{"formula": "monoclinic HfO₂", "case": "substitutional W impurity at the Hf site, charge +1, spin 1/2, about C1 symmetry, nucleus: Hf with 7 O at 2.03 to 2.24 Å, 3.3 Å from the atom with the most spin", "xc": "r2SCAN on HSE06 geometries", "remark": "hardly checked against measurements for such a metal; the isotropic part lacks core polarization", "¹⁷⁷Hf Fermi contact hyperfine interaction [MHz]": 9.44, "b(¹⁷⁷Hf) in A∥ = a + 2b [MHz]": 0.42}
{"formula": "gaseous B(NH3)", "case": "name: ammineboron", "xc": "ωB97M-V//ωB97X-D3(BJ)", "remark": "the neutral has a lower form", "ground-state 2S + 1 value": 2}